Simulation summary

| crystal | space group | functional | result |
|---|---|---|---|
| CaPuO4 | R-3m | r2SCAN+U | mean Bader charge (Ca) 1.63 e; mean Bader charge (Pu) 2.71 e; mean Bader charge (O) -1.08 e |
| farringtonite Mg3(PO4)2 | - | r2SCAN meta-GGA | mean Bader charge (Mg) 1.78 e; mean Bader charge (P) 3.89 e; mean Bader charge (O) -1.64 e |
| Mg2TiTaN4 | P2/m, #10 | r2SCAN meta-GGA | mean Bader charge (Mg) 1.73 e; mean Bader charge (Ti) 1.97 e; mean Bader charge (Ta) 2.42 e; mean Bader charge (N) -1.96 e |
| Tb4RhCd | F-43m, #216 | r2SCAN meta-GGA | mean Bader charge (Tb) 0.93 e; mean Bader charge (Rh) -2.34 e; mean Bader charge (Cd) -1.36 e |
| AgAuBr2 | C2/m | r2SCAN+rVV10 | mean Bader charge (Ag) 0.49 e; mean Bader charge (Au) 0.12 e; mean Bader charge (Br) -0.31 e |
| NH4V(NH3)O(PO4) | P2_1, #4 | r2SCAN+U+rVV10 | mean Bader charge (V) 2.12 e; mean Bader charge (P) 3.87 e; mean Bader charge (O) -1.38 e; mean Bader charge (N) -1.20 e; mean Bader charge (H) 0.48 e |
| HfNbCAs | P-3m1, #164 | r2SCAN meta-GGA | mean Bader charge (Hf) 1.81 e; mean Bader charge (Nb) 1.52 e; mean Bader charge (C) -2.05 e; mean Bader charge (As) -1.27 e |
| RbAg2IrCl8 | P-1 | r2SCAN+rVV10 | mean Bader charge (Rb) 0.88 e; mean Bader charge (Ag) 0.75 e; mean Bader charge (Ir) 1.20 e; mean Bader charge (Cl) -0.45 e |
| ZnInGa6 | Pmm2, #25 | r2SCAN meta-GGA | mean Bader charge (Zn) 0.08 e; mean Bader charge (In) 0.13 e; mean Bader charge (Ga) -0.03 e |
| SrP5 | P2_1/m, #11 | r2SCAN meta-GGA | mean Bader charge (Sr) 1.48 e; mean Bader charge (P) -0.30 e |
| Bi2SbTe3 | P-3m1, #164 | r2SCAN+rVV10 | mean Bader charge (Bi) 0.40 e; mean Bader charge (Sb) 0.60 e; mean Bader charge (Te) -0.47 e |
| PbSn3Cl8 | Pm-3m, #221 | r2SCAN+rVV10 | mean Bader charge (Pb) 1.38 e; mean Bader charge (Sn) 1.39 e; mean Bader charge (Cl) -0.70 e |
| C12H8ClFN4O7 | P-1, #2 | r2SCAN+rVV10 | mean Bader charge (C) 0.25 e; mean Bader charge (H) 0.28 e; mean Bader charge (O) -0.60 e; mean Bader charge (N) -0.04 e; mean Bader charge (Cl) -0.19 e; mean Bader charge (F) -0.68 e |
| SrPbI4 | P2/m, #10 | r2SCAN+rVV10 | mean Bader charge (Sr) 1.53 e; mean Bader charge (Pb) 1.01 e; mean Bader charge (I) -0.63 e |
| Sr2AgAu3 | Cm | r2SCAN meta-GGA | mean Bader charge (Sr) 1.43 e; mean Bader charge (Ag) -0.37 e; mean Bader charge (Au) -0.83 e |
| La2ZnSi | P21/m | r2SCAN meta-GGA | mean Bader charge (La) 1.21 e; mean Bader charge (Zn) -0.92 e; mean Bader charge (Si) -1.51 e |
| Tb3FeGaS7 | P6_3, #173 | r2SCAN meta-GGA | mean Bader charge (Tb) 1.98 e; mean Bader charge (Fe) 1.07 e; mean Bader charge (Ga) 1.32 e; mean Bader charge (S) -1.19 e |
| AuBrF2 | Pnna | r2SCAN+rVV10 | mean Bader charge (Au) 1.07 e; mean Bader charge (Br) 0.09 e; mean Bader charge (F) -0.58 e |
| BaMgPdGe2 | I-4m2 | r2SCAN meta-GGA | mean Bader charge (Ba) 1.22 e; mean Bader charge (Mg) 1.54 e; mean Bader charge (Pd) -0.74 e; mean Bader charge (Ge) -1.01 e |
| BaYAg10 | Pmmm | r2SCAN meta-GGA | mean Bader charge (Ba) 1.29 e; mean Bader charge (Y) 1.77 e; mean Bader charge (Ag) -0.31 e |
| Hf3Zr3CoAl2 | P-62m, #189 | r2SCAN meta-GGA | mean Bader charge (Hf) 0.82 e; mean Bader charge (Zr) 0.89 e; mean Bader charge (Co) -2.24 e; mean Bader charge (Al) -1.45 e |
| Hf3Ru4Ga | R-3m, #166 | r2SCAN meta-GGA | mean Bader charge (Hf) 1.59 e; mean Bader charge (Ru) -1.25 e; mean Bader charge (Ga) 0.24 e |
| MnAgZn2 | Fm-3m | r2SCAN meta-GGA | mean Bader charge (Mn) 0.55 e; mean Bader charge (Ag) -0.50 e; mean Bader charge (Zn) -0.03 e |
| CsPdCr2O8 | P-3 | r2SCAN meta-GGA | mean Bader charge (Cs) 0.93 e; mean Bader charge (Pd) 1.51 e; mean Bader charge (Cr) 2.18 e; mean Bader charge (O) -0.85 e |